First-principles data

Ru(tmm)(CO)2 adsorbed on Ru(0001), tmm: trimethylenemethane
functional: rev-vdW-DF2
d_max(C-O) within the adsorbate: 1.19 Å

o-Hf₀.₅Zr₀.₅O₂ layer with TiN(111) contacts on both sides and a surplus of 5.6 O atoms per nm², O atom (bonded to 2 Zr at 2.08 to 2.28 Å and 2 Hf at 2.16 to 2.21 Å; 2.4 Å from the defect's centre; 4.1 Å into the orthorhombic Hf0.5Zr0.5O2 from the electrode's outer plane that the polarization points away from) at an O vacancy (3.8 Å into the orthorhombic Hf0.5Zr0.5O2 from the electrode's outer plane that the polarization points away from) in a stack
functional: r²SCAN ΔSCF
remark: atoms' shifts narrowly missed their lab check; one small model of the interface; the oxide has a head-to-head domain wall; the shift's zero is unsure by a few tenths of an eV
core-level O 1s binding-energy shift (relative to the mean line 3 to 5.5 Å from the metal in the orthorhombic Hf0.5Zr0.5O2 without the defect): 0.03 eV

Ir_Al in Al₃Sc(111) (Al/Sc-terminated, site depth 4.9 Å)
functional: r²SCAN+rVV10 on rescaled rev-vdW-DF2 geometries
remark: the same calculation in rev-vdW-DF2 missed its lab check on pure metals
Ir_Al defect formation energy with chemical potentials from solid Ir and solid Al: -1.05 eV

a-Al₂O₃ (7.2 OH/nm²), reaction [CH3O3S]* + Mo(CO)6 → [CH3O3S]Mo(CO)5* + CO at a full inhibitor layer of methanesulfonic acid (bound by MeSO3H + OH* → CH3SO3* + H2O; 3.6 per nm²), less one molecule per cell,, 1.11 nm² slab cell, gas phase at 10 Pa
functional: transition-state theory on optB88-vdW//r²SCAN+rVV10
remark: not checked against measurements; one patch of a glass that a learned potential made; the slab has a lower form; with estimated vibrations
Arrhenius activation energy at 250 °C, relative to the adsorbed state: 1.41 eV
lg(k/s⁻¹) for the reaction starting from the adsorbed state, 250 °C: -0.7
log10 of the back-reaction rate constant in s⁻¹ at 250 °C: 8.1
log10 γ (γ = reaction probability per collision) at 250 °C: -10.1

Pb-doped, O-deficient tetragonal ZrO₂ (P42/nmc) with Pb on 9.38% of cation sites and compensating vacancies on 4.69% of O sites, no applied stress, one SQS realization with cell contents Zr₂₉Pb₃O₆₁
functional: r²SCAN+rVV10
remark: this method missed its lab check; the tetragonal cell is distorted, and is tetragonal only on average
relative energy with respect to the ferroelectric Pca2_1 phase: -25.7 meV per formula unit

GaHFCl → GaHF + Cl (gas phase)
functional: r²SCAN-D4//ωB97X-D3(BJ)
remark: not checked against measurements
D_0: 4.30 eV

W at the Σ9 (221)[11̄0] symmetric tilt boundary in face-centred cubic Cu, segregant areal density 1.3 nm^-2
functional: RPBE
remark: the same calculation in r2SCAN missed its lab check
E_seg at the most stable site (reference: most stable site in bulk Cu, negative = bound): -0.14 eV

monoclinic ordered Hf₀.₅Zr₀.₅O₂ (P2₁), In dopant on a Zr site (InZr), chemically ordered alloy
functional: HSE06
remark: not checked against measurements
highest stable charge state: 1 e
lowest stable net charge: -1 e

bare Mo(110) surface, reaction [C4H9S]* + MoCp2H2 → H* + [C4H9S]MoH(C5H5)2* (MoCp2H2 = bis(cyclopentadienyl)dihydridomolybdenum) at a full inhibitor layer of butanethiol (bound by BuSH → C4H9S* + ½ H2; 5.9 per nm²), less one molecule per cell,, 1.54 nm² slab cell, gas phase at 10 Pa
functional: transition-state theory on r²SCAN+rVV10
remark: not checked against measurements; from a constrained structure, not a true saddle; the top may be a constrained point on the way into the layer; with estimated vibrations
Arrhenius activation energy at 250 °C, relative to the adsorbed state: 1.06 eV
log10 of the prefactor of the reaction from the adsorbed state in s⁻¹ at 250 °C: 12.1
lg(k/s⁻¹) for the reaction starting from the adsorbed state, 250 °C: 1.8
log10 of the back-reaction rate constant in s⁻¹ at 250 °C: 2.2
log10(r_fwd / s⁻¹) per site at 250 °C, reverse reaction neglected: -7.4

reaction of HF with SiF₃–OSi(OSiH₃)₃ (model compound for SiO₂) that cleaves the Si–O linkage in aqueous solution, extra explicit waters: 3, etchant: 1 M, mechanism: associative
functional: PBE0-D3(BJ)/SMD//B3LYP-D4
remark: this method missed its lab check; in ωB97M-V/SMD it lies below a neighboring minimum, so is no barrier from that side
TS3 free energy referenced to the free reactants (H transfer, 25 °C): 9.5 kJ/mol

Bi_4 on tetragonal W₂N (β-Mo₂N type), clean (001) surface, lowest-energy 3D or upright configuration
functional: PBEsol
remark: the surface is metastable, as it has a lower form
minimum Bi-Bi interatomic distance in the cluster: 2.75 Å
distance to the nearest surface W atom: 2.91 Å
total Bader charge of the cluster: -0.45 e
μ_spin(cluster), Hirshfeld: 0.0 μB
adhesion energy relative to the free cluster frozen in its supported geometry (positive = bound): 7.48 eV

Al₀.₇₅Sc₀.₂₅N:Be (rock salt, 12.5 cation% Be, 4.17% of N sites vacant for charge compensation), no applied stress, one SQS realization with cell contents Al₃₀Sc₁₂Be₆N₄₆
functional: r²SCAN+rVV10
remark: this method missed its lab check
energy above the wurtzite phase: 123.8 meV per formula unit